{"formula": "[Cu(SO3)(H2O)]- in aqueous media", "case": "linear, singlet, ligand bound by 1 S; ligand, in any protonation state: sulfite", "xc": "B3LYP-D4/C-PCM with no outer waters", "Cu–ligand bond length (S donor) [angstrom]": 2.179, "length of the Cu–O(aqua) bond [angstrom]": 1.948}